RPBE run on orthorhombic intermetallic ZrIrZn (Pnma), (2 1 0) surface, slab: large finished: adsorption energy of C by RPBE = 2.14 eV, adsorption energy of O by RPBE = -0.95 eV, adsorption energy of C less that of O by RPBE = 3.09 eV
RPBE run on tetragonal tungsten silicide WSi (P4/nmm), (0 0 1) surface, slab: large finished: adsorption energy of C by RPBE = 1.69 eV, adsorption energy of O by RPBE = -0.11 eV, adsorption energy of C less that of O by RPBE = 1.806 eV